First-principles data

PBEsol run on a 3-atom Sn cluster on TiN(111), with a full layer of F in the places of the next N, unreacted with the surface (remark: the same calculation in r2SCAN+rVV10 missed its lab check; an idealized termination) finished: relative energy of the upright or heaped isomer with respect to the flat-lying isomer = 0.01 eV
PBEsol run on 5-atom rhodium nucleus on the clean monoclinic WO3(001) surface, before reaction with the surface (remark: the same calculation in r2SCAN+rVV10 missed its lab check; may include a change of the surface itself; the flat form isn't level) finished: relative energy of the upright or heaped isomer with respect to the flat-lying isomer = -1.73 eV